KLi3O2 in I4/mmm / GGA-PBE / calculated band gap 2.99 eV